Calculated properties

monoclinic Ba15CdO4F24(20-3) slab [Cm]; DFT (r2SCAN); surface energy 0.39 J/m²
orthorhombic Sm2Ir2Cd(001) slab [Immm]; DFT (r2SCAN); surface energy 1.33 J/m²
Ba3SeO6 [C2/m], (111) surface; r2SCAN+rVV10; surface energy 0.81 J/m²
tetragonal Pd3Cu2(001) slab [P4/mmm]; DFT (r2SCAN); surface energy 1.70 J/m²
rhombohedral Y2Pt3Cu(01-12) slab [R-3m]; DFT (r2SCAN); surface energy 1.54 J/m²
cubic Co2TiSi(111) slab [Fm-3m]; DFT (r2SCAN); surface energy 2.75 J/m²
monoclinic Cu2In2TeS3(20-1) slab [C2]; r2SCAN+rVV10; surface energy 0.59 J/m²
Cu2GaBSe4 [I-4], (102) surface; DFT (r2SCAN); surface energy 0.42 J/m²
hexagonal Mo2Co3Si(10-13) slab [P63/mmc], NM calculation; DFT-PBEsol; surface energy 3.07 J/m²
β-gallium oxide hydroxide(010) slab; DFT (r2SCAN); surface energy 0.71 J/m²
monoclinic TeSe4(40-1) slab [Cc]; r2SCAN+rVV10 (remark: may be polar); surface energy 0.20 J/m²
tetragonal FeGa4Al(100) slab [I4/mcm]; DFT (r2SCAN); surface energy 1.05 J/m²